Computed values

ZnRu2O5 (space group #9)
functional: DFT-r2SCAN
largest atom-resolved magnetic moment: 0.96 μ_B
μ_0M_s: 0.00 T

MnGe2 (space group #123), without spin polarization
functional: DFT-r2SCAN
E_f: 0.2 eV atom⁻¹

La5Mn3N8 (space group #123)
functional: DFT-r2SCAN
r2SCAN saturation magnetization μ_0M_s: 0.00 T

Sc2NbO5 (space group #58)
functional: DFT-r2SCAN
volume per atom: 13 Å3/atom

Li6Tc3N6HF2(11-24) surface (space group #193)
functional: DFT-r2SCAN
E_surf: 1.7 J m-2

Fr2SrCdAt6(100) surface (space group #14)
functional: r2SCAN+rVV10
E_surf: 0.2 J m-2

Ni3Pd13Te2 (space group #12)
functional: DFT-PBEsol
E_f: -0.1 eV atom⁻¹

HfMnZn2 (space group R-3m)
functional: DFT-r2SCAN
volume per atom: 16 Å3/atom

CuFeRh2O5 (space group #187)
functional: r2SCANh
net magnetization: 0.0 μB/atom

WNiBe(010) surface (space group #62), without spin polarization
functional: DFT-r2SCAN
E_surf: 3.5 J m-2

NaCdBi (space group #216)
functional: vdW-DF-cx
D_calc: 6.41 g/cm^3
energy above the lowest-energy combination of other phases: 63 meV per atom
total density of states (TDOS) at E_F: 0.02 per eV per atom

GeSi2O2 (space group #132)
functional: DFT-r2SCAN
net magnetization: 0.0 μB/atom